Simulation summary

PtCu$_2$Al$_2$ (space group P3m1), neutral Al vacancy defect (8-fold site), 30-site supercell, all Δμ = 0 relative to the elemental phases | PET-OMat-S (machine-learned potential) | E$_f$: 1.8 eV
LuScZrO$_5$ (space group Cmc2$_1$) | HSE06 hybrid DFT | calculated largest energy gap near the Fermi level: 6.189 eV | calculated E$_{gap}$ (HOMO-LUMO): 6.189 eV
double perovskite Ba2YSbO6 (space group Fm-3m) | HSE06 hybrid DFT | calculated largest energy gap near the Fermi level: 5.833 eV | calculated E$_{gap}$ (HOMO-LUMO): 5.833 eV
Y$_3$C$_2$, slab model of the (11-20) surface, thickness ≈ 7 Å, Lu substituted for the outermost Y | HISS+SOC (remark: doubtful: this k-mesh is coarse for a metal) | work function Φ: 2.7 eV
Cd2Sn2P3Sb (space group C2), Pb substituting for Sn, 1 in 8 | HSE06 hybrid DFT | calculated largest energy gap near the Fermi level: 0.649 eV | calculated E$_{gap}$ (HOMO-LUMO): 0.649 eV
(11-20)-oriented HfTiPd$_4$Al$_2$ surface (space group P-6m2), t$_{film}$ = 6.3 Å | HISS | work function Φ: 4.4 eV
Cu$_2$CoBr$_4$ (space group I-42m) | MACE-MPA-0 (machine-learned potential) | formation energy from the elements: -0.4 eV per atom
α-UH₂O₄, neptunium replacing uranium (NpU), substitution level 1/8 | DFT (PBEsol) | calculated largest energy gap near the Fermi level: 1.126 eV | calculated E$_{gap}$ (HOMO-LUMO): 0.227 eV
Cd6SnO8 (space group Fm-3m), neutral H interstitial, 30-atom cell, from the pure elements | N12 (remark: doubtful) | E$_f$: 0.0 eV
Au$_{12}$Cu$_3$Zn (space group P4/mmm) | r2SCAN-L (remark: doubtful) | electronic density of states near the Fermi level (within about 0.4 eV): 0.319 states/eV per atom
Ti3Ni4 (space group R-3), Be substituting for Ni (14-fold site), 1 in 16 | MS-PBEl | electronic density of states near the Fermi level (within about 0.4 eV): 0.782 states/eV per atom
Pd$_2$AsTe (space group P-6m2) | HSE06 hybrid DFT (remark: doubtful) | Fermi velocity averaged over the Fermi surface: 6.891 10⁵ m/s
(001)-oriented scheelite-type caesium pertechnetate surface (space group I4$_1$/a), t$_{film}$ = 10.4 Å | DFT (PBEsol) | ionization energy: 7.4 eV
(11-20)-oriented LaYBi$_2$ surface (space group R-3m), t$_{film}$ = 11.3 Å | HSE06 hybrid DFT | electronic density of states near the Fermi level (within about 0.2 eV): 0.234 states/eV per atom
(010)-oriented Cd$_4$HgS$_4$Se surface (space group Cm), t$_{film}$ = 4.2 Å | SOGGA (remark: doubtful: it includes the strain energy of another functional's geometry) | surface energy σ: 0.3 J m⁻²
TaMo$_3$ (space group P4/mmm), neutral Ta-on-Mo antisite defect (next to 8 Mo), 32-atom supercell, Ta-rich conditions | r2SCAN meta-GGA | E$_f$: -0.5 eV